First-principles data

vdW-DF-cx gives a sheet of 3R-WS2 in R3m (5 layers) a cleavage energy of 0.4 J/m2. PBE+D3(BJ) gives an ultrathin sheet of 3R-molybdenum diselenide (3-layer-thick film) a cleavage energy of 0.6 J/m2. PBE+D3(BJ) gives an ultrathin sheet of hexagonal ordered In0.5Ga0.5S in P63mc (2-layer-thick film) a cleavage energy of 0.3 J/m2. rev-vdW-DF2 gives an ultrathin sheet of graphite (carbon) in P63/mmc (3-layer-thick film) (remark: doubtful) a cleavage energy of 0.4 J/m2. rev-vdW-DF2 gives an ultrathin sheet of rhombohedral PbSnSe2Te in R3m (2-layer-thick film) a cleavage energy of 0.4 J/m2. LDA predicts that an ultrathin sheet of 2H β-gallium selenide (number of layers: 1) has a cleavage energy of 0.1 J/m2. PET-OMat-S+D3(BJ) (machine-learned potential) gives an ultrathin sheet of orthorhombic antimony selenide (Sb2Se3) in Pnma (number of layers: 1) a cleavage energy of 0.5 J/m2. rev-vdW-DF2 gives an ultrathin sheet of orthorhombic germanium selenide (2-layer-thick film) a cleavage energy of 0.5 J/m2. SevenNet-0+D3(BJ) (machine-learned potential) gives an ultrathin sheet of portlandite (CaH2O2) (number of layers: 1) a cleavage energy of 0.5 J/m2. PBE+D3(BJ) predicts that an ultrathin sheet of trigonal tungsten sulfoselenide (WSeS) in P-3m1 (number of layers: 1) has a cleavage energy of 0.6 J/m2. PBE+D3(BJ) predicts that an ultrathin sheet of alpha-tin monoxide in P4/nmm (2-layer-thick film) has a cleavage energy of 0.6 J/m2. LDA gives an ultrathin sheet of rhombohedral GeSb2Se4 in R3m (number of layers: 1) a cleavage energy of 0.4 J/m2. rev-vdW-DF2 gives an ultrathin sheet of orthorhombic germanium monosulfide in Pnma (number of layers: 1) a cleavage energy of 0.5 J/m2. SevenNet-0+D3(BJ) (machine-learned potential) predicts that an ultrathin sheet of rhombohedral YBiTe3 in R3m (2-layer-thick film) has a cleavage energy of 0.4 J/m2. LDA predicts that an ultrathin sheet of rhombohedral SnSb2Te4 in R-3m (number of layers: 1) has a cleavage energy of 0.3 J/m2. rVV10 predicts that a sheet of ThTe2I2 in C2/m (1 layer) has a cleavage energy of 0.3 J/m2.